First-principles data

Formula & Space group & Case & Method & Remark & Result \\
\hline
SnSi2Ge3 & P3m1, no. 156 & (11-20) slab, 8.1 Å film, hydrogen-capped & revPBE & doubtful: it includes the strain energy of another functional's geometry & surface energy γ relative to the bulk crystal and gas-phase H2 0.098 J m-2 \\
NbTaS2Se2 & C2/m, no. 12 & freestanding sheet, 1 layer & LDA & - & computed band gap 0.00 eV \\